Calculated properties

compound; case; method; remark; O K-edge XANES onset energy at σ = 0.25 Mb [eV]; normalized first moment of the O K-edge XAS spectrum over 528–548 eV [eV]; E_peak (O K-edge XAS, peak 1 of 2) [eV]; O K-edge absorption peak energy (2nd of 2 peaks) [eV]
amorphous phase of InGaZnO4 (3 K/ps quench); "O atom (of a hydroxyl; neighbours Zn at 1.96 Å (which has 4 O), In at 2.17 Å (6 O); H at 0.983 Å; 0.98 Å from the defect) at interstitial H (charge +1; as a hydroxyl; nearest metals Zn at 2.3 Å, Ga at 2.4 Å, In at 2.5 Å, In at 2.8 Å and Zn at 3.0 Å), 1 eV broadening, energy scale calibrated to ZnO's measured peak"; r²SCAN with a full core hole; "such values missed their lab check; a learned potential made the glass; includes a lasting rearrangement of the glass"; 533.42; 538.93; 536.6; 538.5